## Rb₂CaCl₄ (rubidium calcium chloride) (I4/mmm, #139)
TDDFT on the F centre (PBE0, in an embedded cluster) results
TDDFT ⟨E_abs⟩ of the F center: 2.28 eV
TD-DFT energy of the lowest component of the F-centre absorption band: 2.159 eV
energy splitting ΔE of the F center's optical absorption band in TDDFT: 0.36 eV